Simulation summary

According to optB88-vdW, Ag3VSSe3 (space group R3m) has a volume of 28.7 Å³ per atom.